Computed values

substitutional B on the W site in amorphous Ru46W28N26, averaged over the different sites
functional: RPBE on r2SCAN geometries
remark: not checked against measurements; a learned potential made the glass; only 2 sites gave a value
substitutional defect formation energy (bulk B and bulk W reservoirs): 1.23 eV

one Sc atom filling a monovacancy 2.1 Å beneath the Cu(111) surface
functional: BEEF-vdW on rescaled rev-vdW-DF2 geometries
remark: the same calculation in rev-vdW-DF2 missed its lab check on pure metals
substitution energy E_sub (Sc on the Cu site, elemental solid reference states): -0.32 eV
segregation energy ΔE_seg referenced to a like site 4.1 Å beneath the surface (negative values favour this site): -0.09 eV

niobium substituting for a single silicon atom 3.1 Å beneath the nickel-terminated (100) surface of delta-Ni2Si, shortest axis b, longest axis c
functional: BEEF-vdW on rescaled rev-vdW-DF2 geometries
remark: the same calculation in rev-vdW-DF2 missed its lab check on pure metals; the clean slab may be magnetic
substitution energy E_sub (Nb on the Si site, elemental solid reference states): 1.78 eV

substitutional Bi on the Ru site in amorphous Ru50Zr50, averaged over the different sites
functional: r2SCAN
remark: not checked against measurements; a learned potential made the glass
substitutional defect formation energy (bulk Bi and bulk Ru reservoirs): 0.61 eV

substitutional Sc at a top-layer Al site of the Al/Co-terminated CoAl(110) surface
functional: BEEF-vdW on rescaled rev-vdW-DF2 geometries
remark: the same calculation in rev-vdW-DF2 missed its lab check on pure metals
substitution energy E_sub (Sc on the Al site, elemental solid reference states): -0.13 eV
segregation energy ΔE_seg referenced to a like site 4.1 Å beneath the surface (negative values favour this site): -0.81 eV

Hf_Si in tetragonal MoSi2(110) (Mo/Si termination, site depth 4.5 Å)
functional: r2SCAN+rVV10 on rescaled rev-vdW-DF2 geometries
remark: the same calculation in rev-vdW-DF2 missed its lab check on pure metals
substitution energy E_sub (Hf on the Si site, elemental solid reference states): 1.62 eV

N-terminated (10-11) surface of epsilon-phase TaN containing one Pd-on-Ta point defect at a depth of 3.3 Å
functional: BEEF-vdW on rescaled rev-vdW-DF2 geometries
remark: the same calculation in rev-vdW-DF2 missed its lab check on pure metals
substitution energy E_sub (Pd on the Ta site, elemental solid reference states): 3.56 eV

H in place of one Ru atom in the top plane of the Ru(0001) surface, H sits at the side of the vacancy, whose formation is included
functional: BEEF-vdW on rescaled rev-vdW-DF2 geometries
remark: the same calculation in rev-vdW-DF2 missed its lab check on pure metals
E_sub(H_Ru), references ½ H2 gas and solid Ru: 0.98 eV
segregation energy ΔE_seg referenced to a like site 4.2 Å beneath the surface (negative values favour this site): -1.70 eV

Pd in place of one Ti atom 2.2 Å below the TiN(100) surface
functional: BEEF-vdW on rescaled rev-vdW-DF2 geometries
remark: the same calculation in rev-vdW-DF2 missed its lab check on pure metals; run without spin, though it may be magnetic
substitution energy E_sub (Pd on the Ti site, elemental solid reference states): 5.38 eV
segregation energy ΔE_seg referenced to a like site 4.2 Å beneath the surface (negative values favour this site): -0.67 eV

Pd in place of one Rh atom 4.5 Å below the stepped Rh(211) surface
functional: RPBE on rescaled rev-vdW-DF2 geometries
remark: the same calculation in rev-vdW-DF2 missed its lab check on pure metals
substitution energy E_sub (Pd on the Rh site, elemental solid reference states): 0.31 eV

Zr on Nb's site in amorphous NbN, mean over sites
functional: RPBE on r2SCAN geometries
remark: not checked against measurements; a learned potential made the glass
substitutional defect formation energy (bulk Zr and bulk Nb reservoirs): -1.00 eV

one scandium atom incorporated on the nickel sublattice of NiSi at 0.1 Å below the Ni/Si-terminated (010) face, cell edges b₀ < a₀ < c₀, Sc sits off the site in the optimized structure
functional: RPBE on rescaled rev-vdW-DF2 geometries
remark: the same calculation in rev-vdW-DF2 missed its lab check on pure metals; metastable, as a structure with a displaced host atom lies lower
formation energy of substitutional Sc on the Ni site, referenced to solid Sc and ferromagnetic solid Ni: -0.59 eV
segregation energy ΔE_seg referenced to a like site 5.0 Å beneath the surface (negative values favour this site): -2.52 eV

substitutional B on the W site in amorphous Ni55W45, averaged over the different sites
functional: PBEsol on r2SCAN geometries
remark: not checked against measurements; a learned potential made the glass; only 1 site gave a value
substitutional defect formation energy (bulk B and bulk W reservoirs): 0.86 eV

Sc in place of one Si atom 5.1 Å below the Si-terminated C49-TiSi2(021) surface, axes a < c < b
functional: r2SCAN+rVV10 on rescaled rev-vdW-DF2 geometries
remark: the same calculation in rev-vdW-DF2 missed its lab check on pure metals; the real surface would probably be partly covered by its own adatoms
substitution energy E_sub (Sc on the Si site, elemental solid reference states): 1.43 eV

substitutional Sb on the W site in amorphous Ta40W35Si25, averaged over the different sites
functional: RPBE on r2SCAN geometries
remark: not checked against measurements; a learned potential made the glass; only 2 sites gave a value
substitutional defect formation energy (bulk Sb and bulk W reservoirs): 1.52 eV

Sn in place of one Si atom 5.6 Å below the Si-terminated ZrSi2(021) surface, axes c < a < b
functional: r2SCAN+rVV10 on rescaled rev-vdW-DF2 geometries
remark: the same calculation in rev-vdW-DF2 missed its lab check on pure metals
substitution energy referenced to solid α-Sn and solid Si: 1.34 eV